DFT results

Task: estimate the CCSD(T)//PBE0-D3(BJ) result for the gas-phase reaction AsH2(NHtBu) → AsH2(NH2) + Me2C=CH2 (remark: not checked against measurements).
Answer: ΔH_rxn at 298 K 69.2 kJ mol⁻¹